First-principles data

MnTcO4Br in C2/m, #12; r²SCAN+U; electron mass (normal to the bc plane) 6.1 m_e; electron mass (along b) 9.4 m_e; electron mass (along c) 13 m_e